Within DFT-PBEsol, tetragonal Ga<sub>3</sub>BP<sub>4</sub> (space group P-4m2) is found to have a c<sub>13</sub> of 67.21 GPa, a c<sub>33</sub> of 174.0 GPa, a c<sub>44</sub> of 77.54 GPa, a Poisson's ratio (Voigt–Reuss–Hill average) of 0.236, an estimated Vickers hardness (empirical correlation) of 9.580 GPa and a polycrystalline longitudinal sound velocity of 6.750 km/s. tetragonal Mn<sub>3</sub>Ca<sub>2</sub>As<sub>2</sub>O<sub>2</sub> (space group I-4m2) was studied in DFT-PBEsol, where its c<sub>13</sub> equals 34.64 GPa, its c<sub>33</sub> equals 102.8 GPa, its c<sub>44</sub> equals 53.61 GPa, its maximum atom-resolved spin moment equals 3.200 μB, its Poisson's ratio (Voigt–Reuss–Hill average) equals 0.183 and its polycrystalline longitudinal sound velocity equals 5.221 km/s. tetragonal AgScSe<sub>2</sub> (space group P-42<sub>1</sub>m) was studied in DFT (LDA), where its c<sub>13</sub> equals 62.37 GPa, its c<sub>33</sub> equals 95.44 GPa, its c<sub>44</sub> equals 43.56 GPa, its Poisson's ratio (Voigt–Reuss–Hill average) equals 0.301, its polycrystalline longitudinal sound velocity equals 4.345 km/s and its transverse elastic wave velocity in the polycrystal equals 2.320 km/s. Within DFT-PBEsol, tetragonal ZnAuZr<sub>2</sub> (space group P4/mmm) is found to have a c<sub>13</sub> of 123.4 GPa, a c<sub>33</sub> of 165.6 GPa, a c<sub>44</sub> of 67.94 GPa and a Poisson's ratio (Voigt–Reuss–Hill average) of 0.378. Within DFT-HSE06, tetragonal CoYP<sub>2</sub> (space group I-4m2) is found to have a c<sub>13</sub> of 99.93 GPa, a c<sub>33</sub> of 203.1 GPa, a c<sub>44</sub> of 100.8 GPa, a Poisson's ratio (Voigt–Reuss–Hill average) of 0.253, a polycrystalline longitudinal sound velocity of 6.783 km/s and a transverse elastic wave velocity in the polycrystal of 3.900 km/s. Within DFT-PBEsol, WTaSi2 (space group P-6m2) is found to have a c<sub>13</sub> of 205.4 GPa, a c<sub>33</sub> of 354.2 GPa, a c<sub>44</sub> of 172.4 GPa, a direction-averaged ω<sub>p</sub> of 5.033 eV, an ab-plane unscreened plasma frequency of 5.279 eV and a c-axis Drude plasma frequency of 4.499 eV. Within DFT (LDA), CuGa3P2Se2 (space group P-4m2) is found to have a c<sub>13</sub> of 67.35 GPa, a c<sub>33</sub> of 121.7 GPa, a c<sub>44</sub> of 52.73 GPa, a Poisson's ratio (Voigt–Reuss–Hill average) of 0.294, a polycrystalline longitudinal sound velocity of 5.299 km/s and a transverse elastic wave velocity in the polycrystal of 2.863 km/s. Within DFT-PBEsol, YIn2GaN4 (space group P-42m) is found to have a c<sub>13</sub> of 120.1 GPa, a c<sub>33</sub> of 162.2 GPa, a c<sub>44</sub> of 68.46 GPa, a Poisson's ratio (Voigt–Reuss–Hill average) of 0.351, a polycrystalline longitudinal sound velocity of 5.672 km/s and a transverse elastic wave velocity in the polycrystal of 2.717 km/s. rhombohedral CdNiBa<sub>2</sub> (space group R3m) was studied in DFT-PBEsol, where its c<sub>13</sub> equals 7.54 GPa, its c<sub>33</sub> equals 19.38 GPa, its c<sub>44</sub> equals 4.49 GPa, its Poisson's ratio (Voigt–Reuss–Hill average) equals 0.391, its polycrystalline longitudinal sound velocity equals 2.127 km/s and its transverse elastic wave velocity in the polycrystal equals 0.901 km/s. tetragonal NbTl<sub>2</sub>NaSe<sub>4</sub> (space group I-42m) was studied in DFT-PBEsol, where its c<sub>13</sub> equals 13.32 GPa, its c<sub>33</sub> equals 39.55 GPa, its c<sub>44</sub> equals 2.55 GPa, its Poisson's ratio (Voigt–Reuss–Hill average) equals 0.377, its polycrystalline longitudinal sound velocity equals 2.309 km/s and its transverse elastic wave velocity in the polycrystal equals 1.025 km/s. tetragonal RhPtW (space group I4mm) was studied in DFT-PBEsol, where its c<sub>13</sub> equals 214.8 GPa, its c<sub>33</sub> equals 460.9 GPa, its c<sub>44</sub> equals 157.5 GPa, its direction-averaged ω<sub>p</sub> equals 6.573 eV, its ab-plane unscreened plasma frequency equals 7.660 eV and its direction-averaged resistivity scaling figure of merit (ρ<sub>0λ</sub>) equals 7.019 10⁻¹⁶ Ω m². Fe3MgSn2 (space group P6/mmm) was studied in DFT-PBEsol, where its c<sub>13</sub> equals 53.81 GPa, its c<sub>33</sub> equals 246.3 GPa, its c<sub>44</sub> equals 55.42 GPa, its maximum atom-resolved spin moment equals 1.902 μB, its Poisson's ratio (Voigt–Reuss–Hill average) equals 0.280 and its polycrystalline longitudinal sound velocity equals 5.197 km/s. rhombohedral PbCuF<sub>6</sub> (space group R-3) was studied in DFT-PBEsol, where its c<sub>13</sub> equals 16.19 GPa, its c<sub>33</sub> equals 61.13 GPa, its c<sub>44</sub> equals 17.05 GPa, its maximum atom-resolved spin moment equals 0.779 μB, its Poisson's ratio (Voigt–Reuss–Hill average) equals 0.165 and its polycrystalline longitudinal sound velocity equals 2.516 km/s. tetragonal Mg<sub>2</sub>NaCsAs<sub>2</sub> (space group P4mm) was studied in DFT-HSE06, where its c<sub>13</sub> equals 10.51 GPa, its c<sub>33</sub> equals 24.74 GPa, its c<sub>44</sub> equals 5.01 GPa, its Poisson's ratio (Voigt–Reuss–Hill average) equals 0.264, its polycrystalline longitudinal sound velocity equals 3.297 km/s and its transverse elastic wave velocity in the polycrystal equals 1.868 km/s. Within DFT-PBEsol, tetragonal NbNaRb<sub>2</sub>Se<sub>4</sub> (space group I-42m) is found to have a c<sub>13</sub> of 5.54 GPa, a c<sub>33</sub> of 39.21 GPa, a c<sub>44</sub> of 1.07 GPa and a Poisson's ratio (Voigt–Reuss–Hill average) of 0.377. hexagonal CuYP (space group P-6m2) was studied in HISS, where its c<sub>13</sub> equals 52.07 GPa, its c<sub>33</sub> equals 185.4 GPa, its c<sub>44</sub> equals 81.57 GPa, its Poisson's ratio (Voigt–Reuss–Hill average) equals 0.216, its polycrystalline longitudinal sound velocity equals 6.230 km/s and its transverse elastic wave velocity in the polycrystal equals 3.748 km/s.